Simulation summary

| Compound | Space group | System | Theory | Work function Φ [eV] |
|---|---|---|---|---|
| Ni3(O2)4 | R-3 | (01-12) surface | DFT-r2SCAN | 6.22 |
| Ti2Si3 | Pmmn | (111) surface | DFT-r2SCAN | 4.37 |
| Sc4AgZn3 | R-3m | (01-15) surface | DFT-r2SCAN | 3.60 |
| Ba5O4 (barium oxide) | I4/m | (100) surface plane | DFT-r2SCAN | 2.28 |